Ca$_{3}$ZnO$_{4}$ [Pm$\bar{3}$m, No. 221] was studied in HSE06, where its calculated band gap equals 2.66 eV.